Computed values

zinc-blende BiGa (F4̄3m), (110) facet, slab thickness = 17.9 Å by PBE+D4 (remark: doubtful) => density of states within about 0.2 eV of the Fermi level 0.059 states/eV per atom
PbBi (Fm-3m), (001) surface, 6.4 Å film by DFT-LDA (remark: doubtful) => density of states within about 0.2 eV of the Fermi level 0.622 states/eV per atom
PtNiCuAl2 (P3m1), (11-20) surface, 6.1 Å film by GGA-PBEsol => density of states within about 0.2 eV of the Fermi level 0.455 states/eV per atom
In, (001)-oriented film, thickness: approx. 7 Å by GGA-PBE (remark: doubtful) => density of states within about 0.2 eV of the Fermi level 0.347 states/eV per atom
rhombohedral TaAlCSi (R3m), (112̄0) facet, slab thickness = 7.6 Å by revPBE => density of states within about 0.2 eV of the Fermi level 0.209 states/eV per atom
PdAu, (110) film, about 10 Å thick ({100} on the underlying cubic axes), with Ag for the outermost Au by DFT-LDA (remark: doubtful) => density of states within about 0.2 eV of the Fermi level 0.797 states/eV per atom
rhombohedral Sb (R3̄m), (0001) facet, slab thickness = 14.7 Å by GGA-PBEsol (remark: doubtful: the k-mesh, or the interpolation on it, may be too coarse) => density of states within about 0.2 eV of the Fermi level 0.119 states/eV per atom
WSi2, (001) film, about 12 Å thick, with Ge for the outermost Si by PW91 => density of states within about 0.2 eV of the Fermi level 0.654 states/eV per atom
BiIn, (100)-oriented film, around 12 angstroms thick, outermost bismuth swapped out for arsenic by WC (remark: doubtful) => density of states within about 0.2 eV of the Fermi level 0.299 states/eV per atom
monoclinic Al₃Cu (C2/m), (010) facet, slab thickness = 8.4 Å by GGA-PBEsol (remark: doubtful) => density of states within about 0.2 eV of the Fermi level 0.349 states/eV per atom
rhombohedral ReSTe (R3m), two-dimensional crystal, 1L by GGA-PBEsol => density of states within about 0.2 eV of the Fermi level 0.749 states/eV per atom
tetragonal Al₅Ni₂IrRu₂ (P4mm), (110) facet, slab thickness = 4.2 Å by GGA-PBE => density of states within about 0.2 eV of the Fermi level 0.951 states/eV per atom
monoclinic VTiSi₄ (P2/c), (010) facet, slab thickness = 16.9 Å by GGA-PBE => density of states within about 0.2 eV of the Fermi level 0.645 states/eV per atom
LaCuAl3, (100) film, about 8 Å thick, with Ni for the outermost Cu by DFT-LDA => density of states within about 0.2 eV of the Fermi level 0.676 states/eV per atom
WMoN2 (Imm2), (100) surface, 4.3 Å film by r²SCAN+rVV10 => density of states within about 0.2 eV of the Fermi level 0.660 states/eV per atom
TiSe (Pnma) by r2SCAN meta-GGA => density of states within about 0.2 eV of the Fermi level 0.526 states/eV per atom